Compound & Space group & measured & Method & Remark & Result \\
\hline
PdMnCs₂F₆ & Fm3̄m & - & DFT (r2SCAN) & - & largest atomic magnetic moment 3.98 Bohr magnetons; spontaneous magnetization 0.21 T; ferromagnetic stabilization energy relative to the lowest competing magnetic order 67 meV per magnetic atom \\
Pd₃Sc₃GeAs₂ & P6̄2m & - & DFT (r2SCAN) & - & modulus of rigidity 55 GPa; Young's modulus (Y) 145 GPa \\
GaTlRb₂F₆ & F4̄3m & - & hybrid DFT (HSE06) & - & cell volume per atom 18.8 Å³/atom \\
Zr₂HfO₅Te & Pmmn & - & DFT (r2SCAN) & - & calculated direct band gap 1.24 eV \\
LuSbO₄ & I4₁md & - & hybrid DFT (HSE06) & - & calculated band gap 2.69 eV \\
Fe₇O₈ & Immm & - & r2SCAN+U & - & net magnetization 0.40 Bohr magnetons per atom \\
Ru₂Se₃S & P2₁ & - & r2SCAN+rVV10 & - & K_0 162 GPa \\
TiCuBr₆ & P4̄2₁m & - & r2SCAN+rVV10 & the magnetic order is undecided & largest atomic magnetic moment 0.48 Bohr magnetons; spontaneous magnetization 0.05 T; unsigned degree of spin polarisation at E_F 81 %; ferromagnetic stabilization energy relative to the lowest competing magnetic order 0.0 meV per magnetic atom \\
1T-VSe₂ & P3̄m1 & - & r2SCAN+rVV10 & the magnetic order is undecided & net magnetization 0.36 Bohr magnetons per atom \\
Nb₂SnO₆ & C2/c & optical gap 2.3 eV (powder, diffuse reflectance) & DFT-PBE & - & calculated band gap 1.91 eV \\
Cs2Cu4ClF11 & P2/c & - & DFT (r2SCAN) & - & cell volume per atom 15.6 Å³/atom \\
huntite-type TbFe₃B₄O₁₂ & - & - & r2SCAN+U & 4f moments left out & net magnetization 0.00 Bohr magnetons per atom \\